Formula	Symmetry	Case	Method	Remark	Result	experimental value
ZrS2Br2	C2/m	+1% biaxial strain in the (001) plane	HSE06+D3	-	longest distance from S to its first shell of neighbours 2.038 Å; strain normal to the (001) plane -0.505 %	-
InBaSr$_2$	P4mm, #99	at the lattice parameters of Sr$_2$BaAl	DFT (PBEsol)	without LO-TO splitting	highest zone-center phonon 108 cm⁻¹	-
strontium metaphosphate	C2/m, #12	-	hybrid DFT (HSE06)	-	calculated band gap 6.16 eV	SrP2O6 (amorphous): optical gap = 6.8 eV (metaphosphate glass, thin sample, edge at 180 nm, VUV transmission edge)
BaSiN2	I-42d	+2.4% biaxial strain in the (110) plane, other dimensions held	SOGGA11	without LO-TO splitting	highest zone-center phonon 965 cm⁻¹	-
Ga$_2$Al$_3$InN$_6$	Cm, #8	-	DFT-LDA	-	energy of mixing from InGa5N6 and InAl5N6 in the P31m structure -5.662 meV/atom	-
PtNb$_2$	I4/mcm, #140	(001)-plane biaxial strain: -0.8%	DFT (PBEsol)	-	volume 17.2 Å³ per atom	-
Cd$_2$AgBO$_4$	I-42m, #121	at the lattice parameters of AgZn$_2$BO$_4$	HSE12	-	calculated smallest direct gap 3.143 eV	-
ordered Mg$_{0.75}$Hg$_{0.25}$Se	P-43m, #215	(111)-plane biaxial strain: +1.6%	DFT (PBEsol)	-	calculated smallest direct gap 1.168 eV	-